[r2SCAN+rVV10] monoclinic HfO2(-111) hydroxylated with 2.3 terminal OH, 2.3 bridging OH and 2.3 H2O per nm², etch step *Hf + *OH + HF(g) + NH3(g) → *Hf-F + H2O(g) + NH3(g) (HF turning OH into H2O, with NH3 as the proton's relay), A = 1.31 nm² per surface cell: Hf-F distance of the newly formed bond in the product = 1.98 Å
[PBEsol (partly with r2SCAN force constants) + T-matrix and Boltzmann transport] zinc-blende BP [F-43m], Mo on B's site, charge +1, 2 unpaired electrons, no free-carrier scattering, 1e20 defects/cm³ (remark: the same calculation in r2SCAN missed its lab check on dopants that give free carriers; leaves out scattering by the defect's spin or reorientation; from a small supercell, whose images affect the defect strongly): mean phonon-defect scattering rate τ⁻¹ at 1.5 THz from the mass perturbation VM alone = 0.34 ns⁻¹, mean phonon-defect scattering rate τ⁻¹ at 2 THz from the mass perturbation VM alone = 1.3 ns⁻¹, mean phonon-defect scattering rate τ⁻¹ at 3 THz from the mass perturbation VM alone = 12 ns⁻¹, mean phonon-defect scattering rate τ⁻¹ at 4 THz from the mass perturbation VM alone = 120 ns⁻¹, mean phonon-defect scattering rate τ⁻¹ at 6 THz from the mass perturbation VM alone = 130 ns⁻¹, mean phonon-defect scattering rate τ⁻¹ at 8 THz from the mass perturbation VM alone = 72 ns⁻¹
[r2SCAN + spin-orbit coupling] Ca1 In2 Pd1 [Cmcm], relaxed using the r2SCAN functional, a the shortest axis and b the longest: ρ₀λ product along a (constant mean free path approximation) = 15.8 ×10⁻¹⁶ Ω m², ρ₀λ product along b (constant mean free path approximation) = 21.6 ×10⁻¹⁶ Ω m², resistivity–mean free path product for transport along c, constant-λ approximation = 13.0 ×10⁻¹⁶ Ω m², ρ×λ figure of merit (constant mean free path, from the isotropic average of the conductivity tensor) = 16.1 ×10⁻¹⁶ Ω m²
[r2SCAN+rVV10] fully passivated Si(100)-2×1 with one NH2 on each dimer atom along one side of the row and one H on each along the other, band of the scissor of NH2 bonded to Si (4 modes per cell), A_cell = 1.2 nm² (remark: not checked against measurements; this method's intensities are noisy on Si and Ge, and weak ones by twofold or more): infrared intensity I⊥ (per cell, field perpendicular to the surface plane) = 46 km/mol
[PBE0-D3(BJ)/SMD//B3LYP-D4] the aqueous reaction HF + SiH2F(GeH3) → SiHF2(GeH3) + H2, undissociated molecules at 1 mol/L in pure water, no explicit solvent (remark: checked against only a few measurements; the continuum hydrates HF too weakly): ΔG at 25 °C = -100.7 kJ/mol
[transition-state theory with Eckart tunneling on PBE0-D3(BJ)//ωB97X-D3(BJ)] gas-phase reaction Ru(chd)(CO)2 + C6H5OH → RuH(OC6H5)(chd)(CO)2, second reactant: a molecular model of a phenolic hydroxyl; surface modeled: an oxidised carbon mask, or a resist; chd: 1,3-cyclohexadiene (remark: not checked against measurements): base-10 logarithm of the limiting high-pressure rate constant k∞ in cm³ molecule⁻¹ s⁻¹ at 100 °C = -27.2, base-10 logarithm of the limiting high-pressure rate constant k∞ in cm³ molecule⁻¹ s⁻¹ at 200 °C = -24.9, base-10 logarithm of the limiting high-pressure rate constant k∞ in cm³ molecule⁻¹ s⁻¹ at 300 °C = -23.4, base-10 logarithm of the limiting high-pressure rate constant k∞ in cm³ molecule⁻¹ s⁻¹ at 400 °C = -22.4
[r²SCAN] amorphous InGaZnO4, In atom (with a share of the trapped electrons; neighbours O at 2.11, 2.12, 2.26 and 2.41 Å; nearest metal Ga at 2.64 Å; 4.52 Å from the defect) at interstitial H (charge -1; as a hydroxyl; nearest metals Ga at 2.4 Å, Zn at 2.6 Å, In at 2.8 Å, Ga at 3.1 Å and Zn at 3.3 Å) (remark: such values missed their lab check, which had only other elements; a learned potential made the glass; metals trap two of the electrons, and in HSE06 such forms are almost never as stable as charge +1; includes a lasting rearrangement of the glass): ¹¹⁵In nuclear quadrupole coupling constant (C_Q) = -299 MHz, asymmetry parameter of the nuclear quadrupole interaction = 0.68
[ωB97M-V without VV10//ωB97X-D3(BJ)] gaseous SnF4(thf), name: tetrafluoro(tetrahydrofuran)tin: dipole moment = 7.45 D